Computed values

[PBEsol] Sc3Hf11C13 [R-3m]: shear elastic modulus = 163 GPa, modulus of elasticity in tension = 390 GPa
[r²SCAN] Zn7Si3O12Te [P-43n]: K_0 = 113 GPa
[vdW-DF-cx] silicon monotelluride (SiTe) [Cmc2_1]: magnetization M = 0.00 μ_B/atom
[r²SCAN, quasi-harmonic to first order] strontium hafnate (SrHfO3) [Pnma]: mean linear thermal expansion coefficient at 300 K from r2SCAN = 7.8 ppm/K, average linear thermal expansion coefficient from 300 to 1000 K calculated with r2SCAN = 8.8 ppm/K, Grüneisen γ (300 K, r²SCAN) = 1.55, r2SCAN thermal pressure coefficient at 300 K = 3.83 MPa/K [measured: linear thermal expansion coefficient 11.3 10⁻⁶/K (mean coefficient, undoped, dilatometry and HT-XRD)]
[r²SCAN] Fe2CoPb [Cmcm]: shear elastic modulus = 44 GPa, modulus of elasticity in tension = 115 GPa
[r²SCAN, against HSE06's band edges] ZnScAlO4 [R3m], Co at the Zn position: donor transition level below the conduction band minimum = 3.16 eV, E_A − E_V = 5.00 eV, deepest-level depth for Co = 1.93 eV
[LDA] ordered ScAs0.5P0.5 [R-3m]: ρ_calc = 4.43 g/cm^3, energy relative to competing phases = 2 meV atom⁻¹, density of states at the Fermi energy = 0.14 per eV per atom
[r²SCAN] W3ReSi8 [P4/mmm]: volume per atom = 13.3 Å³ per atom
[r²SCAN] LaAu3O6 [P2_1/m]: volume per atom = 14.2 Å³ per atom
[r²SCAN] CuZr4Se4S4(3 1 1) surface [F-43m]: surface energy σ = 0.63 J m-2
[r²SCAN] Li3Zn4NbS8 [P-4]: ρ_calc = 3.20 g/cm^3, energy relative to competing phases = 37 meV atom⁻¹, E_coh per atom = 3.67 eV/atom
[r²SCAN] Sc3Ni [Cmcm]: ρ_calc = 3.89 g/cm^3, energy relative to competing phases = 15 meV atom⁻¹, E_coh per atom = 4.43 eV/atom, density of states at the Fermi energy = 0.93 per eV per atom
[HSE06] Ga12SbAs4P7 [Cm]: theoretical bandgap = 1.31 eV
[HSE06] MgGa2SiN4 [I-42m]: theoretical bandgap = 4.22 eV
[r²SCAN] TbNiGa4(1 0 0) surface [Cmcm], non-spin-polarized: work function = 4.21 eV
[r²SCAN] Sr3Hf4N7 [P2_1/m]: magnetization M = 0.00 μ_B/atom